First-principles data

compound, symmetry, system, method, lowest optical phonon frequency at Γ (imaginary shown as negative) [1/cm]
BaPd₂O₄, P2₁/m, -, MACE-MPA-0 (machine-learned potential), 49.10
ScIn₃C₃, P6₃/mmc, on the lattice of ScGa3C3, PET-OMat-S (machine-learned potential), 45.94
C5FeSe5, C2/c, -, rVV10, 18.99
MnFe₃Ni₈, Fmmm, -, DFT-r2SCAN, 105.6
YLuIn2Al4, P4/mmm, -, MACE-MPA-0 (machine-learned potential), 77.67
Ir4Co5Ni, P4/mmm, -, SevenNet-0 (machine-learned potential), 42.88
Ni₆Al₅Ge, Cmmm, -, MACE-MPA-0 (machine-learned potential), 80.65
Bi₃InTe₆, R3m, -, PET-OMAD-S+D3(BJ) (machine-learned potential), 25.78
ZrB₁₂, Fm-3m, -, DFT-PBEsol, 184.5
C15 HfW₂, -, -, rVV10+SOC, 128.8
HfZr₃S₆Se₂, R-3m, -, DFT-PBEsol, 56.40
Cr₂Mo₅, C2/m, -, MACE-MPA-0 (machine-learned potential), 124.0
LaSeBr, Pnma, -, MACE-MPA-0 (machine-learned potential), 21.34
VFe₅Al₂, R-3m, -, MACE-MPA-0 (machine-learned potential), 160.6
C₂H₉N₄Te₄P, Cc, at 2.5 GPa, r2SCAN+D3(BJ), 16.53
MnFe8Pt3Pd4, P4mm, -, MACE-MPA-0 (machine-learned potential), 31.93